Calculated properties

r2SCAN+rVV10 run on a-HfO2 (6.7 OH/nm²), full inhibitor layer of CF3C2H4SH (bound by CF3C2H4SH + OH* → C3H4SF3* + H2O), supercell area 1.19 nm², surface density 3.3 molecules per nm² (remark: one patch of a glass that a learned potential made) finished: diameter of the widest opening once the most weakly held molecule is removed = 4.0 Å, fraction of the surface covered by the molecules' van der Waals spheres = 0.89, diameter of the widest opening = 1.5 Å, mean height of the molecules' top atoms above the surface = 3.5 Å
r2SCAN+rVV10 run on Si0.5Ge0.5(100) surface in which each Si–Ge dimer has OH on Si and H on Ge, with the OH alternating between the two sides of the row, full inhibitor layer of aniline (bound by aniline → C6H6N* + H*, opening a bond of the surface), supercell area 1.22 nm², surface density 3.3 molecules per nm² (remark: this layer may not form) finished: diameter of the widest opening once the most weakly held molecule is removed = 3.9 Å, fraction of the surface covered by the molecules' van der Waals spheres = 0.94, diameter of the widest opening = 1.2 Å, mean height of the molecules' top atoms above the surface = 3.8 Å